According to DFT-HSE06, Pb_In (site 4 of 6) in In6AlSb7 (space group #8) (1 in 18) (remark: doubtful: it includes the strain energy of another functional's geometry) has a ΔE_sub of 1.2 eV.
At the r2SCAN+rVV10 level, Pt_Pd in SrCa2Pd2 (space group #127) (1 in 12) shows a ΔE_sub of -0.7 eV.
According to DFT-PBEsol, Bi_Sn in SrSn2 (space group #164) (1 in 18) has a ΔE_sub of 0.5 eV.
At the vdW-DF3-opt2 level, As_S (site 3 of 4) in Hf3NbS8 (space group #164) (1 in 24) (remark: doubtful: it includes the strain energy of another functional's geometry) shows a ΔE_sub of 2.9 eV.
According to r2SCAN+D3(BJ), Y_La in NaCaLaF6 (space group #143) (1 in 6) has a ΔE_sub of -0.2 eV.
At the rVV10 level, Au_Se (site 2 of 2) in selenium(IV) oxide (SeO2) (space group #26) (1 in 8) shows a ΔE_sub of 3.4 eV.
At the DFT (LDA) level, Sb substituting for P (next to 1 Nb and 5 Ta) in TaNbP2 (space group Pc) (1 in 16) (remark: doubtful: it includes the strain energy of another functional's geometry) shows a ΔE_sub of 3.0 eV.
According to r2SCAN+SOC, La_Sr (site 2 of 2) in Sr2ZnAl3 (space group #8) (1 in 8) (remark: doubtful: it includes the strain energy of another functional's geometry) has a ΔE_sub of -0.7 eV.
At the DFT-r2SCAN level, Bi_Zr in zirconium titanate (ZrTiO4) (space group #13) (1 in 4) shows a ΔE_sub of 8.7 eV.
At the r2SCAN+rVV10+SOC level, Mg_In (next to 9 In) in CoIn8 (space group #157) (1 in 24) shows a ΔE_sub of 0.1 eV.
At the mBEEF level, Hf substituting for Sc in ScIn2N3 (space group P-3m1) (1 in 4) (remark: doubtful: it includes the strain energy of another functional's geometry) shows a ΔE_sub of 1.3 eV.
At the DFT-r2SCAN level, Mg_Na in Na2RuF6 (space group #162) (1 in 6) (remark: doubtful: the reference from which the result counts may be unsound) shows a ΔE_sub of -2.4 eV.
At the DFT-r2SCAN level, Ag_In in chalcopyrite copper indium sulfide (space group #122) (1 in 8) shows a ΔE_sub of 1.8 eV.
At the DFT-PBEsol level, Ge_Bi in bismuth indate (BiInO3) (space group #161) (1 in 8) shows a ΔE_sub of 1.0 eV.
According to DFT-r2SCAN, S_Te in Na3TeF (space group #221) (1 in 8) has a ΔE_sub of 0.0 eV.
According to DFT-r2SCAN, Ag substituting for Au in Co2AuSi4 (space group R-3m) (1 in 4) has a ΔE_sub of 0.5 eV.
According to DFT-HSE06, Au substituting for Pd (next to 4 Ag, 2 Nb and 6 Pd) in NbPd5Ag2 (space group I4/mmm) (1 in 20) (remark: doubtful: it includes the strain energy of another functional's geometry) has a ΔE_sub of 0.4 eV.
At the DFT-r2SCAN level, Ti_Hf in tetragonal strontium hafnate (1 in 6) (remark: doubtful) shows a ΔE_sub of 1.1 eV.
At the SOGGA11 level, Cd substituting for Ag (site 7 of 8) in AuAg8In3 (space group P3m1) (1 in 32) (remark: doubtful: it includes the strain energy of another functional's geometry) shows a ΔE_sub of -0.1 eV.
According to DFT-HSE06, Ag substituting for Au in BaMgAu2Ga (space group I-4m2) (1 in 10) (remark: doubtful: it includes the strain energy of another functional's geometry) has a ΔE_sub of 0.9 eV.
At the PET-OMAD-S (machine-learned potential) level, Pb_V in high-pressure delta-vanadia (1 in 8) shows a ΔE_sub of 7.0 eV.
At the WC level, K substituting for Rb in Cs₃RbCu₂As₂ (space group Pm) (1 in 4) (remark: doubtful: it includes the strain energy of another functional's geometry) shows a ΔE_sub of 0.0 eV.
At the DFT-r2SCAN level, B_Si (site 4 of 6) in Sn2Ge2Si3 (space group #8) (1 in 18) shows a ΔE_sub of 1.3 eV.
At the DFT-HSE06 level, Ge_B in potassium metaborate (KBO2) (space group #167) (1 in 12) shows a ΔE_sub of 4.6 eV.
According to DFT-PBEsol, Ge_Al (next to 6 Al, 2 Nb, 2 Ti and 2 W) in TiNbWAl5 (space group #123) (1 in 20) has a ΔE_sub of 0.4 eV.
According to r2SCAN+D3(BJ), S substituting for O (3-fold site) in Zn2WO4 (space group C2/c) (1 in 16) has a ΔE_sub of 3.4 eV.
According to DFT-r2SCAN, Si_Al (12-fold site) in G-phase Ti6Ni7Al16 (1 in 16) has a ΔE_sub of -0.4 eV.
According to DFT-PBEsol, Ga_B in AlB2-type vanadium diboride (1 in 16) has a ΔE_sub of 4.2 eV.
According to DFT-HSE06, Hf_Zr (14-fold site) in Zr3GeN (space group #63) (1 in 18) has a ΔE_sub of 0.2 eV.
According to vdW-DF2, Mo_Fe (site 1 of 3) in Fe3Co5 (space group #99) (1 in 12) (remark: doubtful: it includes the strain energy of another functional's geometry) has a ΔE_sub of 0.9 eV.
According to DFT-r2SCAN, Ag substituting for Pd in δ-Pd2Al3 (space group P-3m1) (1 in 18) has a ΔE_sub of 1.9 eV.
At the DFT-HSE06 level, Ta substituting for Cd in Cu2CdSiSe4 (space group Pmn21) (1 in 4) shows a ΔE_sub of 3.0 eV.